[DD-r2SCAN] monoclinic ZrO2 (space group P21/c), silicon–magnesium complex (SiZr–MgZr), in its lowest form at each charge (remark: not checked against measurements): lowest principal value of the elastic dipole (positive if it expands the crystal) (charge -2, Fermi level at the valence band top) = -10.2 eV, middle principal value of the elastic dipole (positive if it expands the crystal) (charge -2, Fermi level at the valence band top) = 4.2 eV, highest principal value of the elastic dipole (positive if it expands the crystal) (charge -2, Fermi level at the valence band top) = 9.0 eV
[DD-r2SCAN] m-HfO2, fluorine–barium complex (F_i–Ba_Hf), in its lowest form at each charge (remark: not checked against measurements): lowest principal value of the elastic dipole (positive if it expands the crystal) (charge -3, Fermi level at the valence band top) = 28.4 eV, middle principal value of the elastic dipole (positive if it expands the crystal) (charge -3, Fermi level at the valence band top) = 31.5 eV, highest principal value of the elastic dipole (positive if it expands the crystal) (charge -3, Fermi level at the valence band top) = 42.9 eV
[HSE06] hafnon (HfSiO4), yttrium–nitrogen complex (YHf–NO), in its lowest form at each charge (remark: the pair may not be bound; the supercell may bias an open shell's anisotropy; not checked against measurements): lowest principal value of the elastic dipole (positive if it expands the crystal) (charge -1, Fermi level at the valence band top) = 14.3 eV, middle principal value of the elastic dipole (positive if it expands the crystal) (charge -1, Fermi level at the valence band top) = 16.6 eV, highest principal value of the elastic dipole (positive if it expands the crystal) (charge -1, Fermi level at the valence band top) = 19.7 eV
[DD-r2SCAN] 4H-SiC (space group P63mc), oxygen–gallium complex (OC–GaSi), in its lowest form at each charge (remark: not checked against measurements): lowest principal value of the elastic dipole (positive if it expands the crystal) (charge +1, Fermi level at the valence band top) = 1.0 eV, middle principal value of the elastic dipole (positive if it expands the crystal) (charge +1, Fermi level at the valence band top) = 4.2 eV, highest principal value of the elastic dipole (positive if it expands the crystal) (charge +1, Fermi level at the valence band top) = 4.2 eV
[r2SCAN] hexagonal La2O3, vacancy–hafnium complex (VLa–HfLa), in its lowest form at each charge (remark: the supercell may bias an open shell's anisotropy; not checked against measurements): lowest principal value of the elastic dipole (positive if it expands the crystal) (charge -3, Fermi level at the valence band top) = -1.4 eV, middle principal value of the elastic dipole (positive if it expands the crystal) (charge -3, Fermi level at the valence band top) = 8.2 eV, highest principal value of the elastic dipole (positive if it expands the crystal) (charge -3, Fermi level at the valence band top) = 9.5 eV
[r2SCAN] wurtzite AlN (space group P63mc), nitrogen–hafnium complex (N_i–Hf_Al), in its lowest form at each charge (remark: not checked against measurements): lowest principal value of the elastic dipole (positive if it expands the crystal) (charge +1, Fermi level at the valence band top) = 19.3 eV, middle principal value of the elastic dipole (positive if it expands the crystal) (charge +1, Fermi level at the valence band top) = 21.2 eV, highest principal value of the elastic dipole (positive if it expands the crystal) (charge +1, Fermi level at the valence band top) = 29.7 eV
[HSE06] alpha-Al2O3 (space group R-3c), rhenium atom occupying an aluminum lattice site (ReAl), in its lowest form at each charge (remark: the supercell may bias an open shell's anisotropy; not checked against measurements): lowest principal value of the elastic dipole (positive if it expands the crystal) (charge 0) = 12.1 eV, middle principal value of the elastic dipole (positive if it expands the crystal) (charge 0) = 14.1 eV, highest principal value of the elastic dipole (positive if it expands the crystal) (charge 0) = 15.0 eV
[r2SCAN] HfZrO4 (space group Pc), Si on Hf's site next to Si on Hf's site, an ordered alloy, in its lowest form at each charge (remark: not checked against measurements): lowest principal value of the elastic dipole (positive if it expands the crystal) (charge 0) = -27.6 eV, middle principal value of the elastic dipole (positive if it expands the crystal) (charge 0) = -14.4 eV, highest principal value of the elastic dipole (positive if it expands the crystal) (charge 0) = 7.2 eV
[r2SCAN] zinc-blende GaAs (space group F-43m), copper–arsenic complex (CuGa–AsGa), in its lowest form at each charge: lowest principal value of the elastic dipole (positive if it expands the crystal) (charge -1, Fermi level at the valence band top) = -0.5 eV, middle principal value of the elastic dipole (positive if it expands the crystal) (charge -1, Fermi level at the valence band top) = 1.6 eV, highest principal value of the elastic dipole (positive if it expands the crystal) (charge -1, Fermi level at the valence band top) = 1.6 eV
[PBEsol] sinoite (Si2N2O), vacancy–carbon complex (VN–CN), in the lowest form on its migration path (remark: a rival form or path lies close; not checked against measurements): lowest principal value of the elastic dipole (positive if it expands the crystal) (charge 0) = -5.3 eV, middle principal value of the elastic dipole (positive if it expands the crystal) (charge 0) = 1.1 eV, highest principal value of the elastic dipole (positive if it expands the crystal) (charge 0) = 7.6 eV
[r2SCAN] zincite (ZnO), rhodium atom occupying a zinc lattice site (RhZn), in its lowest form at each charge (remark: not checked against measurements): lowest principal value of the elastic dipole (positive if it expands the crystal) (charge +2, Fermi level at the valence band top) = 6.1 eV, middle principal value of the elastic dipole (positive if it expands the crystal) (charge +2, Fermi level at the valence band top) = 9.6 eV, highest principal value of the elastic dipole (positive if it expands the crystal) (charge +2, Fermi level at the valence band top) = 14.6 eV
[DD-r2SCAN] MgO (space group Fm-3m), Ga on Mg's site next to Na on Mg's site, in its lowest form at each charge (remark: not checked against measurements): lowest principal value of the elastic dipole (positive if it expands the crystal) (charge 0) = 2.5 eV, middle principal value of the elastic dipole (positive if it expands the crystal) (charge 0) = 3.7 eV, highest principal value of the elastic dipole (positive if it expands the crystal) (charge 0) = 3.9 eV
[r2SCAN] c-Si, oxygen–selenium complex (O_i–Se_Si), in its lowest form at each charge: lowest principal value of the elastic dipole (positive if it expands the crystal) (charge 0) = 5.2 eV, middle principal value of the elastic dipole (positive if it expands the crystal) (charge 0) = 6.4 eV, highest principal value of the elastic dipole (positive if it expands the crystal) (charge 0) = 15.5 eV
[DD-r2SCAN] zircon-type ZrSiO4, yttrium–lanthanum complex (YZr–LaZr), in its lowest form at each charge (remark: the supercell may bias an open shell's anisotropy; not checked against measurements): lowest principal value of the elastic dipole (positive if it expands the crystal) (charge 0) = 37.3 eV, middle principal value of the elastic dipole (positive if it expands the crystal) (charge 0) = 37.7 eV, highest principal value of the elastic dipole (positive if it expands the crystal) (charge 0) = 48.8 eV
[HSE06] α-quartz SiO2, potassium–boron complex (K_i–B_Si), in its lowest form at each charge (remark: the supercell may bias an open shell's anisotropy; not checked against measurements): lowest principal value of the elastic dipole (positive if it expands the crystal) (charge +1, Fermi level at the valence band top) = -3.1 eV, middle principal value of the elastic dipole (positive if it expands the crystal) (charge +1, Fermi level at the valence band top) = 9.0 eV, highest principal value of the elastic dipole (positive if it expands the crystal) (charge +1, Fermi level at the valence band top) = 15.4 eV
[DD-r2SCAN] wurtzite GaN (space group P63mc), tin–calcium complex (SnGa–CaGa), in its lowest form at each charge (remark: not checked against measurements): lowest principal value of the elastic dipole (positive if it expands the crystal) (charge 0) = 18.1 eV, middle principal value of the elastic dipole (positive if it expands the crystal) (charge 0) = 24.3 eV, highest principal value of the elastic dipole (positive if it expands the crystal) (charge 0) = 24.6 eV
[r2SCAN] β-Ga2O3 (space group C2/m), Fe on Ga's site next to S on O's site, in its lowest form at each charge (remark: the supercell may bias an open shell's anisotropy; not checked against measurements): lowest principal value of the elastic dipole (positive if it expands the crystal) (charge +2, Fermi level at the valence band top) = 4.5 eV, middle principal value of the elastic dipole (positive if it expands the crystal) (charge +2, Fermi level at the valence band top) = 17.6 eV, highest principal value of the elastic dipole (positive if it expands the crystal) (charge +2, Fermi level at the valence band top) = 20.7 eV